DFT results

According to rev-vdW-DF2//r²SCAN+rVV10, the reaction Cd(CH3)* + F* → Cd vacancy + CdF(CH3)(g) at a top Cd atom (originally bonded to 7 F) on CdF2(111) slab (1.50 nm² supercell) (remark: not checked against measurements; a state may be metastable) has a desorption energy of the etch product of 2.27 eV.
At the HSE06-D3(BJ)//r²SCAN+rVV10 level, the reaction Zn(OCH3)2* → Zn vacancy + Zn(OCH3)2(g) at a top Zn atom (originally bonded to 5 F) on ZnF2(110) (1.65 nm² cell) (remark: not checked against measurements) shows a desorption energy of the etch product of 4.14 eV.
According to r²SCAN+rVV10, the reaction Zr(TMEDA)* + 4 F* → Zr vacancy + ZrF4(TMEDA)(g) (TMEDA = tetramethylethylenediamine) at a top Zr atom (originally bonded to 6 F) on β-phase ZrF4(100) (1.54 nm² supercell) (remark: not checked against measurements) has a desorption energy of the etch product of 3.56 eV.
According to ωB97M-V//r²SCAN+rVV10, the reaction Al(hfac)* + 2 F* → AlF2(hfac)(g) at the added Al atom (originally bonded to 5 F) on AlF3/α-AlF3(01-12) with one AlF3 unit added (1.92 nm² supercell) (remark: not checked against measurements; a state may be metastable) has a desorption energy of the etch product of 3.03 eV.
According to ωB97M-V//r²SCAN+rVV10, the reaction HfBr* + 3 F* → Hf vacancy + HfF3Br(g) at a top Hf atom (originally bonded to 6 F) on HfF4 in the amorphous phase (1.39 nm² supercell) (remark: not checked against measurements; one site of one small amorphous model) has a desorption energy of the etch product of 3.06 eV.
At the rev-vdW-DF2//r²SCAN+rVV10 level, the reaction GaCl3(PMe3)2* + 3 H* (on O) → Ga vacancy holding 3 H + GaCl3(PMe3)2(g) at a top Ga atom (originally bonded to 3 O) on clean β-Ga2O3(010) surface (1.37 nm² supercell) (remark: not checked against measurements; a state may be metastable; the surface is metastable, as it has a lower form) shows a desorption energy of the etch product of 2.56 eV.
According to r²SCAN+rVV10, the reaction Al(CO)2* + 3 F* → Al vacancy + AlF3(CO)2(g) at a top Al atom (originally bonded to 4 F and 2 O) on AlOF in the amorphous phase (1.39 nm² cell of a rebuilt version of the surface) (remark: not checked against measurements; a state may be metastable; one site of one small amorphous model) has a desorption energy of the etch product of 3.60 eV.
At the HSE06-D3(BJ)//r²SCAN+rVV10 level, the reaction Hf(CH3)2* + 2 Cl* → Hf vacancy + HfCl2(CH3)2(g) at a top Hf atom (originally bonded to 4 O and 3 Cl) on HfO2(-111) (monoclinic, chlorinated surface, 9.2 Cl/nm²) (1.31 nm² supercell) (remark: not checked against measurements; includes the strain of a crowded layer; may include a rearrangement of the surface) shows a desorption energy of the etch product of 1.91 eV.
At the rev-vdW-DF2//r²SCAN+rVV10 level, the reaction In(HCOO)3* + 3 H* (on O) → In vacancy holding 3 H + In(HCOO)3(g) at a top In atom (originally bonded to 5 O) on In2O3 (bixbyite), (111) surface, no adsorbates (1.78 nm² supercell) (remark: not checked against measurements; a state may be metastable; the last uptake includes an O atom's return to its site) shows a desorption energy of the etch product of 3.03 eV.
At the HSE06-D3(BJ)//r²SCAN+rVV10 level, the reaction Al(NMe2)* + 2 F* → Al vacancy + AlF2(NMe2)(g) at a top Al atom (originally bonded to 3 O and 3 F) on fluorinated (0001)-oriented alpha-phase Al2O3, fluorine areal density 15.3×10¹⁴ cm⁻² (1.37 nm² supercell) (remark: not checked against measurements) shows a desorption energy of the etch product of 3.61 eV.
At the ωB97M-V//r²SCAN+rVV10 level, the reaction Y(NMe2)2* + F* → Y vacancy + YF(NMe2)2(g) at a top Y atom (originally bonded to 8 F) on YF3(010) (1.66 nm² cell) (remark: not checked against measurements; a state may be metastable) shows a desorption energy of the etch product of 6.63 eV.
According to rev-vdW-DF2//r²SCAN+rVV10, the reaction ZrH2* + 2 F* → Zr vacancy + ZrH2F2(g) at a top Zr atom (originally bonded to 6 F) on β-phase ZrF4(100) (1.54 nm² supercell) (remark: not checked against measurements) has a desorption energy of the etch product of 2.80 eV.
At the rev-vdW-DF2//r²SCAN+rVV10 level, the reaction Ni(CH3CN)* + 2 Cl* → Ni vacancy + NiCl2(CH3CN)(g) at a top Ni atom (originally bonded to 5 Cl) on NiCl2(10-14) (1.44 nm² cell) (remark: not checked against measurements) shows a desorption energy of the etch product of 2.75 eV.
According to rev-vdW-DF2//r²SCAN+rVV10, the reaction Rh(hfac)3* → Rh(hfac)3(g) at the added Rh atom (originally bonded to 3 Rh) on Rh(111) with a single adatom (1.55 nm² supercell) (remark: not checked against measurements; a state may be metastable; crowded by its periodic images; its electronic state is in doubt; r2SCAN+rVV10's magnetism here may be an artefact) has a desorption energy of the etch product of 3.16 eV.
At the RPBE//r²SCAN+rVV10 level, the reaction Zn(acnac)2* + 2 H* (on O) → Zn vacancy holding 2 H + Zn(acnac)2(g) (acnac = 4-iminopent-2-en-2-olate) at a top Zn atom (originally bonded to 3 O) on bare wurtzite ZnO(10-10) (1.34 nm² cell) (remark: not checked against measurements; a state may be metastable; crowded by its periodic images) shows a desorption energy of the etch product of 0.09 eV.
At the RPBE//r²SCAN+rVV10 level, the reaction Sn(py)2* + 4 F* → Sn vacancy + SnF4(py)2(g) (py = pyridine) at a top Sn atom (originally bonded to 6 F) on SnF4(001) slab (1.65 nm² supercell) (remark: not checked against measurements; a state may be metastable) shows a desorption energy of the etch product of 0.68 eV.
At the HSE06-D3(BJ)//r²SCAN+rVV10 level, the reaction La(py)2* + 3 F* → La vacancy + LaF3(py)2(g) (py = pyridine) at a top La atom (originally bonded to 9 F) on LaF3(0001) slab (1.33 nm² supercell) (remark: not checked against measurements; a state may be metastable) shows a desorption energy of the etch product of 4.93 eV.
According to ωB97M-V//r²SCAN+rVV10, the reaction MgH* + Cl* → Mg vacancy + MgHCl(g) at a top Mg atom (originally bonded to 5 Cl) on MgCl2(10-14) slab (1.56 nm² supercell) (remark: not checked against measurements) has a desorption energy of the etch product of 2.95 eV.
At the r²SCAN+rVV10 level, the reaction CoCl2(PMe3)2* → CoCl2(PMe3)2(g) at the added Co atom (originally bonded to 3 Co) on Co(0001) with a single adatom (1.31 nm² supercell) (remark: not checked against measurements; a ligand lies nearer to the terrace than to the adatom; a state may be metastable; another spin state is close in energy) shows a desorption energy of the etch product of 3.62 eV.
According to r²SCAN+rVV10, the reaction In(Me2amd)* + 2 F* → In vacancy + InF2(Me2amd)(g) (Me2amd = N,N'-dimethylacetamidinate) at a top In atom (originally bonded to 6 F) on InF3(01-12) slab (1.17 nm² supercell) (remark: not checked against measurements) has a desorption energy of the etch product of 5.05 eV.
At the ωB97M-V//r²SCAN+rVV10 level, the reaction Zr(C2H5)3* + F* → Zr vacancy + ZrF(C2H5)3(g) at a top Zr atom (originally bonded to already come out onto the surface, 6.4 Å from its site, and has 6 F) on fluorinated monoclinic ZrO2(-111), with 18.0 F per nm² (in a rebuilt form of the surface, 1.33 nm² cell) (remark: not checked against measurements; includes a rearrangement of the surface; the surface has many rebuilt forms, and lower ones may exist; the surface is metastable, as it has a lower form) shows a desorption energy of the etch product of 2.29 eV.